Computed values

[HSE06@PBE] BGaAlP3 [Imm2], (010) surface, 7.2 Å film: calculated Eg^dir = 1.768 eV